We ran HSE06+D3 on CHF3 (space group #173) (3 GPa) and found that its calculated energy gap is 12.01 eV. When C10H12As2 (space group #2) is calculated with rVV10 (remark: without LO-TO splitting), the top zone-centre optical mode is 3098 cm-1.